Within r2SCAN+rVV10 with HSE06 band edges, antisite Te on the Al sublattice in AlGaTe3 (space group Cc, no. 9) (remark: further charges may be stable) is found to have an acceptor ionization energy (0/-) of 0.64 eV, a charge-state transition level (0/-) under the CBM of 0.76 eV, a charge-state transition level (-/3-) referenced to the VBM of 1.36 eV and a charge-state transition level (-/3-) under the CBM of 0.05 eV.
A dilute Pd solute in Ta (space group Im-3m) was studied in r2SCAN (remark: it replaces Ta), where its solution energy referenced to the solute's elemental chemical potential equals -0.73 eV, its enthalpy of solution at saturation equals 0.13 eV, its solute relaxation volume equals -4.3 Å³ per solute atom and its strongest impurity–vacancy binding energy (vacancy on a neighbouring site) equals 0.37 eV.
Within r2SCAN with HSE06 band edges, a N dopant on an O site in Sr3GeO5 (space group P4/ncc, no. 130) (Wyckoff position 16g (0.08, 0.66, 0.4), chemical potential limit giving the lowest defect formation energy) is found to have a defect formation energy with EF halfway between the VBM and CBM of 1.64 eV.
In4CdP4S(11-20) surface (space group R3m, no. 160) (In4CdP4S-terminated, with In4CdP4S beneath, from the bulk band edges) was studied in r2SCAN+rVV10, where its E_vac − E_VBM equals 5.39 eV.